{"compound": "Ag4MgSr", "space_group": "#216", "method": "r2SCAN", "optical absorption per unit volume of a small spherical particle in water between 400 and 700 nm [μm²/μm³]": 34, "optical absorption per unit volume of a small spherical particle in water between 700 and 1350 nm [μm²/μm³]": 3.9}
{"compound": "CaVMnP2", "space_group": "I-4m2", "method": "r2SCAN", "optical absorption per unit volume of a small spherical particle in water between 400 and 700 nm [μm²/μm³]": 15, "optical absorption per unit volume of a small spherical particle in water between 700 and 1350 nm [μm²/μm³]": 6.0}
{"compound": "Ga2PtTi", "space_group": "#123", "method": "r2SCAN", "optical absorption per unit volume of a small spherical particle in water between 400 and 700 nm [μm²/μm³]": 15, "optical absorption per unit volume of a small spherical particle in water between 700 and 1350 nm [μm²/μm³]": 4.9}
{"compound": "Zn2Ba", "space_group": "#12", "method": "r2SCAN", "optical absorption per unit volume of a small spherical particle in water between 400 and 700 nm [μm²/μm³]": 23, "optical absorption per unit volume of a small spherical particle in water between 700 and 1350 nm [μm²/μm³]": 6.1}
{"compound": "Ga8Au3Y3", "space_group": "#12", "method": "r2SCAN", "optical absorption per unit volume of a small spherical particle in water between 400 and 700 nm [μm²/μm³]": 12, "optical absorption per unit volume of a small spherical particle in water between 700 and 1350 nm [μm²/μm³]": 4.2}
{"compound": "Al2PdIrTi2", "space_group": "#187", "method": "r2SCAN", "optical absorption per unit volume of a small spherical particle in water between 400 and 700 nm [μm²/μm³]": 16, "optical absorption per unit volume of a small spherical particle in water between 700 and 1350 nm [μm²/μm³]": 5.0}
{"compound": "AlGaSc4O", "space_group": "#63", "method": "r2SCAN", "optical absorption per unit volume of a small spherical particle in water between 400 and 700 nm [μm²/μm³]": 20, "optical absorption per unit volume of a small spherical particle in water between 700 and 1350 nm [μm²/μm³]": 5.3}
{"compound": "BiSc4Se2", "space_group": "#63", "method": "r2SCAN", "optical absorption per unit volume of a small spherical particle in water between 400 and 700 nm [μm²/μm³]": 21, "optical absorption per unit volume of a small spherical particle in water between 700 and 1350 nm [μm²/μm³]": 8.2}
{"compound": "Au5Pd6La", "space_group": "#71", "method": "r2SCAN", "optical absorption per unit volume of a small spherical particle in water between 400 and 700 nm [μm²/μm³]": 16, "optical absorption per unit volume of a small spherical particle in water between 700 and 1350 nm [μm²/μm³]": 5.6}
{"compound": "ZnCoSr2N", "space_group": "#123", "method": "r2SCAN", "optical absorption per unit volume of a small spherical particle in water between 400 and 700 nm [μm²/μm³]": 25, "optical absorption per unit volume of a small spherical particle in water between 700 and 1350 nm [μm²/μm³]": 12}
{"compound": "Y3Ni2PtIn3", "space_group": "P-62m", "method": "r2SCAN", "optical absorption per unit volume of a small spherical particle in water between 400 and 700 nm [μm²/μm³]": 16, "optical absorption per unit volume of a small spherical particle in water between 700 and 1350 nm [μm²/μm³]": 6.9}
{"compound": "CaAu2Bi2", "space_group": "P21/m", "method": "r²SCAN+rVV10", "optical absorption per unit volume of a small spherical particle in water between 400 and 700 nm [μm²/μm³]": 14, "optical absorption per unit volume of a small spherical particle in water between 700 and 1350 nm [μm²/μm³]": 4.1}
{"compound": "Ga3Re", "space_group": "#136", "method": "r2SCAN", "optical absorption per unit volume of a small spherical particle in water between 400 and 700 nm [μm²/μm³]": 8.9, "optical absorption per unit volume of a small spherical particle in water between 700 and 1350 nm [μm²/μm³]": 3.7}
{"compound": "Ti5Si3O", "space_group": "P63/mcm", "method": "r2SCAN", "optical absorption per unit volume of a small spherical particle in water between 400 and 700 nm [μm²/μm³]": 14, "optical absorption per unit volume of a small spherical particle in water between 700 and 1350 nm [μm²/μm³]": 5.1}
{"compound": "AlAu2Mg", "space_group": "#123", "method": "r2SCAN", "optical absorption per unit volume of a small spherical particle in water between 400 and 700 nm [μm²/μm³]": 8.0, "optical absorption per unit volume of a small spherical particle in water between 700 and 1350 nm [μm²/μm³]": 2.2}
{"compound": "Nb6CP2", "space_group": "#12", "method": "r2SCAN", "optical absorption per unit volume of a small spherical particle in water between 400 and 700 nm [μm²/μm³]": 11, "optical absorption per unit volume of a small spherical particle in water between 700 and 1350 nm [μm²/μm³]": 4.1}
{"compound": "Al4Pt3Pd", "space_group": "#146", "method": "r2SCAN", "optical absorption per unit volume of a small spherical particle in water between 400 and 700 nm [μm²/μm³]": 14, "optical absorption per unit volume of a small spherical particle in water between 700 and 1350 nm [μm²/μm³]": 3.3}
{"compound": "RuZrB4", "space_group": "#65", "method": "r2SCAN", "optical absorption per unit volume of a small spherical particle in water between 400 and 700 nm [μm²/μm³]": 13, "optical absorption per unit volume of a small spherical particle in water between 700 and 1350 nm [μm²/μm³]": 5.0}
{"compound": "Mg3Au2Zn3", "space_group": "Cmcm", "method": "r2SCAN", "optical absorption per unit volume of a small spherical particle in water between 400 and 700 nm [μm²/μm³]": 13, "optical absorption per unit volume of a small spherical particle in water between 700 and 1350 nm [μm²/μm³]": 2.2}
{"compound": "MgSc6Y", "space_group": "#187", "method": "r2SCAN", "optical absorption per unit volume of a small spherical particle in water between 400 and 700 nm [μm²/μm³]": 20, "optical absorption per unit volume of a small spherical particle in water between 700 and 1350 nm [μm²/μm³]": 5.8}
{"compound": "PtPd2HgO6", "space_group": "#65", "method": "r2SCAN", "optical absorption per unit volume of a small spherical particle in water between 400 and 700 nm [μm²/μm³]": 18, "optical absorption per unit volume of a small spherical particle in water between 700 and 1350 nm [μm²/μm³]": 3.8}
{"compound": "Pd3ZrSc2", "space_group": "#65", "method": "r2SCAN", "optical absorption per unit volume of a small spherical particle in water between 400 and 700 nm [μm²/μm³]": 29, "optical absorption per unit volume of a small spherical particle in water between 700 and 1350 nm [μm²/μm³]": 6.0}
{"compound": "BaRhSn", "space_group": "P21/c", "method": "r2SCAN", "optical absorption per unit volume of a small spherical particle in water between 400 and 700 nm [μm²/μm³]": 22, "optical absorption per unit volume of a small spherical particle in water between 700 and 1350 nm [μm²/μm³]": 6.8}
{"compound": "Ag4Mg4Ba5", "space_group": "#87", "method": "r2SCAN", "optical absorption per unit volume of a small spherical particle in water between 400 and 700 nm [μm²/μm³]": 30, "optical absorption per unit volume of a small spherical particle in water between 700 and 1350 nm [μm²/μm³]": 5.7}
{"compound": "ZrTiC", "space_group": "C2/m", "method": "r2SCAN", "optical absorption per unit volume of a small spherical particle in water between 400 and 700 nm [μm²/μm³]": 18, "optical absorption per unit volume of a small spherical particle in water between 700 and 1350 nm [μm²/μm³]": 6.6}
{"compound": "ZnRhSc", "space_group": "#189", "method": "r2SCAN", "optical absorption per unit volume of a small spherical particle in water between 400 and 700 nm [μm²/μm³]": 15, "optical absorption per unit volume of a small spherical particle in water between 700 and 1350 nm [μm²/μm³]": 5.3}
{"compound": "BaMgZn2Si2", "space_group": "P-3m1", "method": "r2SCAN", "optical absorption per unit volume of a small spherical particle in water between 400 and 700 nm [μm²/μm³]": 8.3, "optical absorption per unit volume of a small spherical particle in water between 700 and 1350 nm [μm²/μm³]": 3.9}
{"compound": "CrW", "space_group": "#221", "method": "r2SCAN", "optical absorption per unit volume of a small spherical particle in water between 400 and 700 nm [μm²/μm³]": 8.6, "optical absorption per unit volume of a small spherical particle in water between 700 and 1350 nm [μm²/μm³]": 3.3}
{"compound": "RhNi4La", "space_group": "#65", "method": "r2SCAN", "optical absorption per unit volume of a small spherical particle in water between 400 and 700 nm [μm²/μm³]": 14, "optical absorption per unit volume of a small spherical particle in water between 700 and 1350 nm [μm²/μm³]": 4.0}
{"compound": "AuBa2Sb2", "space_group": "#12", "method": "r²SCAN+rVV10", "optical absorption per unit volume of a small spherical particle in water between 400 and 700 nm [μm²/μm³]": 14, "optical absorption per unit volume of a small spherical particle in water between 700 and 1350 nm [μm²/μm³]": 2.9}
{"compound": "UAsTe", "space_group": "#129", "method": "r²SCAN+rVV10", "optical absorption per unit volume of a small spherical particle in water between 400 and 700 nm [μm²/μm³]": 13, "optical absorption per unit volume of a small spherical particle in water between 700 and 1350 nm [μm²/μm³]": 7.3}
{"compound": "BaPtAl3", "space_group": "I4mm", "method": "r2SCAN", "optical absorption per unit volume of a small spherical particle in water between 400 and 700 nm [μm²/μm³]": 23, "optical absorption per unit volume of a small spherical particle in water between 700 and 1350 nm [μm²/μm³]": 4.4}